Calculated properties

Q: What does r2SCAN meta-GGA give for NbAl4 (space group Cm, No. 8)?
A: The DOS within ~0.4 eV of E_F is 0.402 states/eV per atom.

Task: estimate the DFT (PBEsol) result for Pb_{Sb} (site 2 of 3) in La2Pd3AuSb4 (space group C222, No. 21) (sublattice concentration 1/12).
Answer: DOS within ~0.4 eV of E_F 0.386 states/eV per atom